First-principles data

r2SCAN+rVV10 run on orthorhombic Pd5Al3 [Cmmm, no. 65] finished: D(E) averaged from about 0.2 eV below to about 0.2 eV above E_F = 0.333 states/eV per atom
DFT-LDA run on orthorhombic PbSiCSn [Pmm2, no. 25], on the lattice of GeSiCSn finished: calculated energy band gap = 0.00 eV
HSE06 hybrid DFT run on orthorhombic Pt2CuZn [Pmmm, no. 47] (remark: doubtful: it includes the strain energy of another functional's geometry) finished: energy relative to the I4/mmm phase = 6.72 meV per atom
HSE06 hybrid DFT run on tetragonal Rb4NaAgLi2Te4 [I-42m, no. 121] finished: calculated energy band gap = 2.52 eV